{"compound": "wurtzite GaN", "space_group": "P6₃mc, no. 186", "system": "Al-on-Ga substitution neighboring the N self-interstitial, charge +1, Cs symmetry, atom: the defect's N, with 1 N, 1 Al and 1 Ga as neighbours", "method": "DFT-r2SCAN", "highest local vibrational mode (LVM) frequency with only this atom allowed to move [cm^-1]": 1108, "Einstein-oscillator wavenumber ν̃_E for one atom vibrating along its second-stiffest axis in an otherwise rigid lattice [cm^-1]": 598, "Einstein wavenumber along the softest principal axis (all other atoms fixed) [cm^-1]": 284}
{"compound": "alpha-quartz GeO2", "space_group": "P3121", "system": "Y on Ge's site next to interstitial H, charge 0, C1 symmetry, atom: the defect's H, with 1 O as neighbours", "method": "DFT-r2SCAN", "highest local vibrational mode (LVM) frequency with only this atom allowed to move [cm^-1]": 3335, "Einstein-oscillator wavenumber ν̃_E for one atom vibrating along its second-stiffest axis in an otherwise rigid lattice [cm^-1]": 1097, "Einstein wavenumber along the softest principal axis (all other atoms fixed) [cm^-1]": 579}
{"compound": "low quartz (SiO₂)", "system": "Al-on-Si substitution neighboring a Zr-on-Si substitution, charge 0, C1 symmetry, atom: the defect's Al, with 4 O as neighbours", "method": "DFT-r2SCAN", "highest local vibrational mode (LVM) frequency with only this atom allowed to move [cm^-1]": 620, "Einstein-oscillator wavenumber ν̃_E for one atom vibrating along its second-stiffest axis in an otherwise rigid lattice [cm^-1]": 539, "Einstein wavenumber along the softest principal axis (all other atoms fixed) [cm^-1]": 387}
{"compound": "molybdenite (MoS₂)", "space_group": "P6₃/mmc, no. 194", "system": "C-on-S substitution neighboring a F-on-S substitution, 2H polytype, at the measured lattice, charge 0, C3v symmetry, atom: the defect's C, with 3 Mo and 1 F as neighbours", "method": "DFT-r2SCAN", "highest local vibrational mode (LVM) frequency with only this atom allowed to move [cm^-1]": 613, "Einstein-oscillator wavenumber ν̃_E for one atom vibrating along its second-stiffest axis in an otherwise rigid lattice [cm^-1]": 606, "Einstein wavenumber along the softest principal axis (all other atoms fixed) [cm^-1]": 601}
{"compound": "cubic BAs", "space_group": "F-43m", "system": "interstitial H, charge -1, C3v symmetry, atom: the defect's H, with 1 B as neighbours", "method": "DFT-r2SCAN", "highest local vibrational mode (LVM) frequency with only this atom allowed to move [cm^-1]": 2346, "Einstein-oscillator wavenumber ν̃_E for one atom vibrating along its second-stiffest axis in an otherwise rigid lattice [cm^-1]": 1185, "Einstein wavenumber along the softest principal axis (all other atoms fixed) [cm^-1]": 1185}
{"compound": "α-Al2O3", "space_group": "R-3c", "system": "Si on Al's site next to a vacancy of Al, charge 0, C3 symmetry, atom: the defect's Si, with 6 O as neighbours", "method": "DFT-r2SCAN", "highest local vibrational mode (LVM) frequency with only this atom allowed to move [cm^-1]": 530, "Einstein-oscillator wavenumber ν̃_E for one atom vibrating along its second-stiffest axis in an otherwise rigid lattice [cm^-1]": 523, "Einstein wavenumber along the softest principal axis (all other atoms fixed) [cm^-1]": 467}
{"compound": "wurtzite AlN", "space_group": "P6₃mc, no. 186", "system": "Si-on-Al substitution neighboring a Si-on-Al substitution, charge 0, C1 but nearly Cs symmetry, atom: the defect's Si with the longer distance to its nearest N, with 3 N and 2 Al as neighbours", "method": "DFT-r2SCAN", "highest local vibrational mode (LVM) frequency with only this atom allowed to move [cm^-1]": 554, "Einstein-oscillator wavenumber ν̃_E for one atom vibrating along its second-stiffest axis in an otherwise rigid lattice [cm^-1]": 537, "Einstein wavenumber along the softest principal axis (all other atoms fixed) [cm^-1]": 426}
{"compound": "HfSiO₄", "space_group": "I4₁/amd, no. 141", "system": "P-on-Si substitution neighboring an Y-on-Hf substitution, charge -2, C1 symmetry, atom: the defect's P, with 3 O and 1 Si as neighbours", "method": "RPBE at r2SCAN's lattice", "highest local vibrational mode (LVM) frequency with only this atom allowed to move [cm^-1]": 723}
{"compound": "zinc-blende SiGe", "space_group": "F-43m", "system": "S on Si's site, an ordered alloy, charge 0, Td symmetry, atom: the defect's S, with 4 Ge as neighbours", "method": "RPBE at r2SCAN's lattice", "remark": "the cell may be too small; may depend on the cell's size and k-points", "highest local vibrational mode (LVM) frequency with only this atom allowed to move [cm^-1]": 190}
{"compound": "wurtzite ZnO", "space_group": "P6₃mc, no. 186", "system": "N-on-O substitution neighboring a S-on-O substitution, charge +2, C1 symmetry, atom: the defect's S, with 1 N and 3 Zn as neighbours", "method": "DFT-r2SCAN", "highest local vibrational mode (LVM) frequency with only this atom allowed to move [cm^-1]": 423, "Einstein-oscillator wavenumber ν̃_E for one atom vibrating along its second-stiffest axis in an otherwise rigid lattice [cm^-1]": 314, "Einstein wavenumber along the softest principal axis (all other atoms fixed) [cm^-1]": 243}
{"compound": "2H-WS2", "space_group": "P63/mmc", "system": "vacancy of W next to interstitial H, 2H polytype, at the measured lattice, charge 0, Cs symmetry, atom: the defect's H, with 1 S as neighbours", "method": "DFT-r2SCAN", "highest local vibrational mode (LVM) frequency with only this atom allowed to move [cm^-1]": 2537, "Einstein-oscillator wavenumber ν̃_E for one atom vibrating along its second-stiffest axis in an otherwise rigid lattice [cm^-1]": 698, "Einstein wavenumber along the softest principal axis (all other atoms fixed) [cm^-1]": 658}
{"compound": "sinoite (Si₂N₂O)", "system": "Al-on-Si substitution neighboring a C-on-N substitution, charge 0, C1 symmetry, atom: the defect's C, with 2 Si and 1 Al as neighbours", "method": "DFT-r2SCAN", "highest local vibrational mode (LVM) frequency with only this atom allowed to move [cm^-1]": 882, "Einstein-oscillator wavenumber ν̃_E for one atom vibrating along its second-stiffest axis in an otherwise rigid lattice [cm^-1]": 778, "Einstein wavenumber along the softest principal axis (all other atoms fixed) [cm^-1]": 444}
{"compound": "zincblende ZnS", "space_group": "F-43m, no. 216", "system": "P-on-S substitution, charge 0, D2d but nearly Td symmetry, atom: the defect's P, with 4 Zn as neighbours", "method": "DFT-r2SCAN", "remark": "a nearby empty level may soften the modes too much; the cell may be too small; may depend on the cell's size and k-points", "highest local vibrational mode (LVM) frequency with only this atom allowed to move [cm^-1]": 293, "Einstein-oscillator wavenumber ν̃_E for one atom vibrating along its second-stiffest axis in an otherwise rigid lattice [cm^-1]": 256, "Einstein wavenumber along the softest principal axis (all other atoms fixed) [cm^-1]": 256}
{"compound": "3C-SiC", "space_group": "F-43m", "system": "Al on Si's site next to P on Si's site, 3C polytype, charge 0, Cs symmetry, atom: the defect's P, with 4 C as neighbours", "method": "DFT-r2SCAN", "highest local vibrational mode (LVM) frequency with only this atom allowed to move [cm^-1]": 537, "Einstein-oscillator wavenumber ν̃_E for one atom vibrating along its second-stiffest axis in an otherwise rigid lattice [cm^-1]": 510, "Einstein wavenumber along the softest principal axis (all other atoms fixed) [cm^-1]": 507}
{"compound": "cubic Y₂O₃", "space_group": "Ia-3, no. 206", "system": "N-on-O substitution neighboring an interstitial H atom, charge 0, C1 symmetry, atom: the defect's H, with 1 N and 3 Y as neighbours", "method": "DFT-r2SCAN", "highest local vibrational mode (LVM) frequency with only this atom allowed to move [cm^-1]": 3172, "Einstein-oscillator wavenumber ν̃_E for one atom vibrating along its second-stiffest axis in an otherwise rigid lattice [cm^-1]": 886, "Einstein wavenumber along the softest principal axis (all other atoms fixed) [cm^-1]": 694}
{"compound": "C", "space_group": "Fd-3m, no. 227", "system": "substitutional S atom neighboring a substitutional S atom, charge +2, C3v symmetry, atom: the defect's S with the shorter distance to its nearest C, with 3 C and 1 S as neighbours", "method": "RPBE at r2SCAN's lattice", "highest local vibrational mode (LVM) frequency with only this atom allowed to move [cm^-1]": 730}
{"compound": "zincblende InP", "space_group": "F-43m, no. 216", "system": "antisite P on the In sublattice neighboring antisite P on the In sublattice, charge 0, C1 symmetry, atom: the defect's P with the longer distance to its nearest P, with 3 P as neighbours", "method": "DFT-r2SCAN", "remark": "further local modes may be missing", "highest local vibrational mode (LVM) frequency with only this atom allowed to move [cm^-1]": 295, "Einstein-oscillator wavenumber ν̃_E for one atom vibrating along its second-stiffest axis in an otherwise rigid lattice [cm^-1]": 286, "Einstein wavenumber along the softest principal axis (all other atoms fixed) [cm^-1]": 244}
{"compound": "zincblende GaAs", "system": "Ga vacancy neighboring an interstitial H atom, charge -2, C3v symmetry, atom: the defect's H, with 1 As as neighbours", "method": "DFT-r2SCAN", "highest local vibrational mode (LVM) frequency with only this atom allowed to move [cm^-1]": 2152, "Einstein-oscillator wavenumber ν̃_E for one atom vibrating along its second-stiffest axis in an otherwise rigid lattice [cm^-1]": 523, "Einstein wavenumber along the softest principal axis (all other atoms fixed) [cm^-1]": 519}
{"compound": "B1 MgO", "system": "B-on-Mg substitution neighboring a F-on-O substitution, charge -1, C1 but nearly Cs symmetry, atom: the defect's B, with 1 O and 3 Mg as neighbours", "method": "DFT-r2SCAN", "highest local vibrational mode (LVM) frequency with only this atom allowed to move [cm^-1]": 768, "Einstein-oscillator wavenumber ν̃_E for one atom vibrating along its second-stiffest axis in an otherwise rigid lattice [cm^-1]": 473, "Einstein wavenumber along the softest principal axis (all other atoms fixed) [cm^-1]": 427}
{"compound": "monoclinic ZrO₂", "space_group": "P2₁/c, no. 14", "system": "S-on-O substitution, charge 0, at a 3-fold site of O, C1 symmetry, atom: the defect's S, with 4 Zr and 7 O as neighbours", "method": "DFT-r2SCAN", "highest local vibrational mode (LVM) frequency with only this atom allowed to move [cm^-1]": 485, "Einstein-oscillator wavenumber ν̃_E for one atom vibrating along its second-stiffest axis in an otherwise rigid lattice [cm^-1]": 307, "Einstein wavenumber along the softest principal axis (all other atoms fixed) [cm^-1]": 238}
{"compound": "zincblende GaP", "system": "O-on-P substitution neighboring an interstitial H atom, charge +2, Cs symmetry, atom: the defect's O, with 1 H and 2 Ga as neighbours", "method": "DFT-r2SCAN", "highest local vibrational mode (LVM) frequency with only this atom allowed to move [cm^-1]": 900, "Einstein-oscillator wavenumber ν̃_E for one atom vibrating along its second-stiffest axis in an otherwise rigid lattice [cm^-1]": 387, "Einstein wavenumber along the softest principal axis (all other atoms fixed) [cm^-1]": 276}
{"compound": "CuAu-I ordered InGaAs₂", "system": "Be-on-Ga substitution neighboring an interstitial H atom, In and Ga in alternate (001) planes (the real alloy is mostly random), charge 0, Cs symmetry, atom: the defect's Be, with 1 H and 3 As as neighbours", "method": "DFT-r2SCAN", "remark": "the cell may be too small", "highest local vibrational mode (LVM) frequency with only this atom allowed to move [cm^-1]": 504, "Einstein-oscillator wavenumber ν̃_E for one atom vibrating along its second-stiffest axis in an otherwise rigid lattice [cm^-1]": 486, "Einstein wavenumber along the softest principal axis (all other atoms fixed) [cm^-1]": 269}
{"compound": "diamond-cubic Ge", "space_group": "Fd-3m, no. 227", "system": "substitutional C atom neighboring a substitutional In atom, at the measured lattice, charge -1, C3v symmetry, atom: the defect's C, with 3 Ge and 1 In as neighbours", "method": "DFT-r2SCAN", "highest local vibrational mode (LVM) frequency with only this atom allowed to move [cm^-1]": 528, "Einstein-oscillator wavenumber ν̃_E for one atom vibrating along its second-stiffest axis in an otherwise rigid lattice [cm^-1]": 528, "Einstein wavenumber along the softest principal axis (all other atoms fixed) [cm^-1]": 501}
{"compound": "diamond cubic Si", "space_group": "Fd-3m", "system": "S on Si's site next to Se on Si's site, charge +1, C3v symmetry, atom: the defect's S, with 3 Si as neighbours", "method": "DFT-r2SCAN", "highest local vibrational mode (LVM) frequency with only this atom allowed to move [cm^-1]": 288, "Einstein-oscillator wavenumber ν̃_E for one atom vibrating along its second-stiffest axis in an otherwise rigid lattice [cm^-1]": 287, "Einstein wavenumber along the softest principal axis (all other atoms fixed) [cm^-1]": 186, "Einstein frequency along the stiffest axis (all other atoms fixed, 64-site supercell, single k-point) [cm^-1]": 296}
{"compound": "HfZrO₄", "space_group": "Pc, no. 7", "system": "C-on-O substitution neighboring a Mg-on-Hf substitution, polar orthorhombic phase, Hf and Zr in alternate (001) planes, charge -2, at a 3-fold site of O, C1 symmetry, atom: the defect's C, with 1 O, 2 Zr, 1 Hf and 1 Mg as neighbours", "method": "DFT-r2SCAN", "highest local vibrational mode (LVM) frequency with only this atom allowed to move [cm^-1]": 729, "Einstein-oscillator wavenumber ν̃_E for one atom vibrating along its second-stiffest axis in an otherwise rigid lattice [cm^-1]": 633, "Einstein wavenumber along the softest principal axis (all other atoms fixed) [cm^-1]": 504}
{"compound": "cubic BN", "system": "N vacancy neighboring an interstitial H atom, charge +1, nearly C3v symmetry, atom: the defect's H, with 1 B as neighbours", "method": "DFT-r2SCAN", "highest local vibrational mode (LVM) frequency with only this atom allowed to move [cm^-1]": 2130, "Einstein-oscillator wavenumber ν̃_E for one atom vibrating along its second-stiffest axis in an otherwise rigid lattice [cm^-1]": 1071, "Einstein wavenumber along the softest principal axis (all other atoms fixed) [cm^-1]": 1026}